Simulation summary

* monoclinic Nb4RhPt3 (#12): r2SCAN meta-GGA resistivity times mean free path along worst axis 10.5 ×10⁻¹⁶ Ω m²